DFT results

product complex of the vapor-phase ligand redistribution TiF4 + SiH(CH3)3 → TiHF3 + SiF(CH3)3, S = 0 by ωB97X-D3(BJ) → Si–F separation for the bond created by the reaction 1.67 Å, Mayer bond order of the new Si–F bond made by the reaction 0.81
first transition state in the aqueous cleavage of the Si-F bond of Si(OH)3-F by water (helped by HF), 3 further explicit waters, etchant at 1 mol/L, associative path; at this point: Si-O forms and 3 H transfers by B3LYP-D4/C-PCM → Si-F bond distance (bond to the leaving group) 1.667 Å, imaginary frequency (absolute value) 562 cm⁻¹, Si···O distance for the bond being formed 1.962 Å, attack angle relative to the bond to the leaving group 178 degrees
second transition state in the aqueous cleavage of the Si-F bond of Si(SiH3)3-F (a cluster model of silicon after a halogen's etch) by OH⁻, 3 further explicit waters, etchant at 1 mol/L, associative path; at this point: Si-F breaks by B3LYP-D4/C-PCM → Si-F bond distance (bond to the leaving group) 2.183 Å, imaginary frequency (absolute value) 107 cm⁻¹
the product complex of the gas-phase reaction HF + Si(OH)3(Si(OH)3) → SiH(OH)3 + SiF(OH)3, singlet; second reactant: a molecular model of an oxygen vacancy, which is an Si-Si bond; surface modeled: silica by ωB97X-D3(BJ) → Si–F separation for the bond created by the reaction 1.59 Å, Mayer bond order of the new Si–F bond made by the reaction 1.14
the gas-phase protolysis SiF4 + HCOOH → SiF3OCHO + HF by ωB97X-D3(BJ) → Si–F interatomic distance for the bond that reacts in the first reactant 1.57 Å, Mayer bond order (MBO) of the reactive Si–F bond in the first reactant 1.20, Hirshfeld partial charge on the Si atom of the first reactant 0.69 e, internuclear distance of the reacting H–O bond in the second reactant 0.97 Å, Mayer bond index for the H-O bond that reacts in the second reactant 0.95
gaseous SiF4(NHMe2) by PBE0-D3(BJ) → d_Si-F (central atom-ligand bond) 1.601 Å, d_Si-N (central atom-ligand bond) 2.066 Å, IAO charge on the central Si 2.02 e, atoms-in-molecules (AIM) charge of the central Si atom 3.33 e
intermediate in the aqueous cleavage of the Si-F bond of SiH3-F by OH⁻, 3 further explicit waters, etchant at 1 mol/L, associative path; at this point: adduct by B3LYP-D4/C-PCM → Si-F bond distance (bond to the leaving group) 1.780 Å, d(Si–O) of the new bond 1.850 Å, ∠(new bond, bond to LG) 177 degrees
transition state for MoOF4 + cyclo[OSiH2OSiH2] → MoO(OSiH2OSiH2F)F3 in the gas phase, singlet path; second reactant: a molecular model of a siloxane ring of two Si; surface modeled: silica by ωB97X-D3(BJ) → incipient Si–F bond distance 1.82 Å, Mayer bond index for the forming Si-F bond 0.57
transition state for HF + cyclo[CH2SiH2CH2SiH2] → CH3SiH2CH2SiH2F in the gas phase, singlet path; second reactant: a molecular model of a carbosilane ring of two Si; surface modeled: a low-k organosilicate by ωB97X-D3(BJ) → incipient Si–F bond distance 2.00 Å, Mayer bond index for the forming Si-F bond 0.47
gaseous SiF2(OSiH3), name: difluoro(siloxo)silicon by ωB97X-D3(BJ) → centre-to-ligand Si–F distance 1.593 Å, centre-to-ligand Si–O distance 1.613 Å, F-Si-F angle (at the central atom) 107 degrees, smallest F-Si-O angle (at the central atom) 108 degrees, largest F-Si-O angle (at the central atom) 110 degrees
first intermediate in the aqueous cleavage of the Si-F bond of Si(OSiH3)(OH)2-F (a cluster model of fluorinated SiO2) by water, 3 further explicit waters, in pure water, associative path; at this point: adduct by B3LYP-D4/C-PCM → Si-F bond distance (bond to the leaving group) 1.715 Å
first intermediate in the aqueous cleavage of the Si-F bond of SiF3-F by H3PO4, 3 further explicit waters, etchant at 1 mol/L, associative path; at this point: adduct by B3LYP-D4/C-PCM → Si-F bond distance (bond to the leaving group) 1.689 Å, d(Si–O) of the new bond 1.682 Å, ∠(new bond, bond to LG) 91 degrees
gaseous SiF3(SH), name: trifluoro(sulfanyl)silane by ωB97X-D3(BJ) → centre-to-ligand Si–F distance 1.579 Å, internuclear separation R(Si–S) 2.086 Å, smallest F–Si–F bond angle 106 degrees, widest F–Si–F angle 109 degrees, minimum F-Si-S angle 108 degrees, maximum F-Si-S angle 113 degrees
third transition state in the aqueous cleavage of the Si-F bond of Si(OH)2F-F by acid hydrolysis with H3O⁺, 3 further explicit waters, etchant at 1 mol/L, associative path; at this point: Si-F breaks and H transfer by B3LYP-D4/C-PCM → Si-F bond distance (bond to the leaving group) 2.255 Å, imaginary frequency (absolute value) 229 cm⁻¹
transition state of the gas-phase ligand exchange MoO2F2 + SiH3N(CH3)2 → MoO2(N(CH3)2)F + SiH3F, on the singlet surface by ωB97X-D3(BJ) → incipient Si–F bond distance 1.78 Å, Mayer bond index for the forming Si-F bond 0.63
second transition state in the aqueous cleavage of the Si-F bond of SiF3-F by HO2⁻ (keeping its O-O bond), 3 further explicit waters, etchant at 1 mol/L, associative path; at this point: Si-O forms by B3LYP-D4/C-PCM → Si-F bond distance (bond to the leaving group) 1.670 Å, imaginary frequency (absolute value) 78 cm⁻¹, Si···O distance for the bond being formed 2.910 Å, attack angle relative to the bond to the leaving group 83 degrees